Calculated properties

Ir6PbGe5 (space group R32) by SevenNet-0 (machine-learned potential) → transverse acoustic velocity vT in polycrystalline form 1.391 km s⁻¹, elastic-constant Debye temperature TD 183.6 K
Ta4C3Si (space group Pmm2) by HISS+SOC → cell volume per atom 12.7 Å^3/atom
RuAsP (space group Pmn21) by r2SCAN meta-GGA → harmonic mean of the directional hole effective masses 0.317 m_e
tin bromide (SnBr2) (space group C2/m), -0.75% uniaxial strain along [100] by rVV10 → cell volume per atom 32.0 Å^3/atom
intermetallic MgScCu2 (space group P6_3/mmc) by PET-OMAD-S (machine-learned potential) → K0 84 GPa
BaSrCaB2O6 (space group Cm) by DFT (PBEsol) → K0 91 GPa
intermetallic Y2PtZn (space group P4/mmm) by rMS-RPBEl → cell volume per atom 22.1 Å^3/atom
Lu3AlC2F4 (space group Cm), on the lattice of Lu3ScC2F4 by HSE06 hybrid DFT → computed smallest valence-to-conduction band gap at the same k-point 2.606 eV
TlPS2TeSe (space group P1) by PET-OMAD-S (machine-learned potential) → enthalpy of formation -0.09 eV per atom
tungsten sulfide (WS2) (space group R-3m) by r²SCAN+D3(BJ) (remark: doubtful: two programs disagree under rVV10) → lattice constant c 18.15 Å
Au2HPS4 (space group P1), +1% biaxial strain in the (001) plane by DFT-LDA → computed smallest valence-to-conduction band gap at the same k-point 2.391 eV
intermetallic MgCu2Ga (space group P4/mmm), +3.6% shear strain between [100] and [001] by SevenNet-l3i5 (machine-learned potential) → energy relative to the unstrained structure 2.036 meV atom⁻¹, shear stress σs 1.280 GPa
intermetallic VAg3 (space group Pm-3m), on the lattice of VPd3 by r2SCAN meta-GGA → frequency of the lowest Γ-point optical mode (negative values denote imaginary frequencies) 153.9 cm⁻¹
ZnCdSi2P3As (space group P1) by HSE06 hybrid DFT → computed E_gap 2.03 eV
vanadium tantalum titanium carbide (V3Ta2TiC6) (space group P4mm) by r2SCAN meta-GGA → enthalpy of formation -0.69 eV per atom
lanthanum copper nickel germanide (LaCuNiGe2) (space group I-4m2) by r²SCAN+rVV10 → enthalpy of formation -0.66 eV per atom
cadmium zinc selenide (Cd3Zn4Se7) (space group R3m), -1% biaxial strain in the (0001) plane by HSE06 hybrid DFT → computed E_gap 1.70 eV
intermetallic TaPd2Al (space group P4/mmm), +1% biaxial strain in the (001) plane by DFT (PBEsol) (remark: without LO-TO splitting) → ω_max(Γ) 296 cm⁻¹
SnTi2CGe2 (space group I-4m2) by PBEsol+DMFT → computed E_gap 0.00 eV
AlB2N3 (space group I-4m2), -0.5% biaxial strain in the (001) plane by RS-DDH → computed smallest valence-to-conduction band gap at the same k-point 5.492 eV
magnesium cadmium zinc oxide (MgCdZn3O5) (space group Imm2) by DFT (PBEsol) → enthalpy of formation -1.60 eV per atom
LaLuCo2Si2 (space group Imma), -2.4% uniaxial strain along [100] by DFT (PBEsol) → cell volume per atom 17.7 Å^3/atom
rubidium lithium thorium oxide (Rb2Li2ThO4) (space group C2/m) by MACE-MPA-0 (machine-learned potential) → enthalpy of formation -2.39 eV per atom
yttrium scandium boride (YScB4) (space group P6/mmm) by HSE06 hybrid DFT → elastic constant C33 390.8 GPa, elastic constant C44 184.0 GPa, Poisson's ratio (Hill) 0.117, aggregate compressional wave velocity VP 9.879 km s⁻¹, transverse acoustic velocity vT in polycrystalline form 6.504 km s⁻¹, elastic-constant Debye temperature TD 954.7 K
barium tin oxide (BaSnO3) (space group C2/m) by r²SCANh+SOC → computed E_gap 3.66 eV [observed: BaSnO3 (perovskite, Pm-3m): band gap 3.1 eV]
MgZn5S5Se (space group P3m1) by DFT (PBEsol) → cell volume per atom 20.3 Å^3/atom
HfTi2GeC4 (space group P3m1) by DFT (PBEsol) (remark: doubtful) → static dielectric constant 28.0
scandium hafnium bismuth antimonide (Sc2Hf2BiSb) (space group I4mm) by DFT (PBEsol) (remark: without LO-TO splitting) → ω_max(Γ) 216 cm⁻¹
intermetallic Mg2PtAg (space group P4/mmm) by WC (remark: without LO-TO splitting) → ω_max(Γ) 304 cm⁻¹
BaPdSiGe2 (space group I4mm) by r2SCAN meta-GGA → ρλ along the c-axis 19.80 10⁻¹⁶ Ω m²
alpha-RbN3 (space group I4/mcm) by r2SCAN meta-GGA → frequency of the lowest Γ-point optical mode (negative values denote imaginary frequencies) 67.88 cm⁻¹, relative permittivity εr (electronic contribution, averaged over directions) 2.460, orientationally averaged refractive index in the long-wavelength limit 1.568, refractive index difference ne − no -0.197
rhombohedral KNbO3 (space group R3m) by HSE12 → frequency of the lowest Γ-point optical mode (negative values denote imaginary frequencies) 186.9 cm⁻¹